Simulation summary

According to BEEF-vdW, CdGeTeO6 [P312, #149] has a m_e* of 0.25 m_0.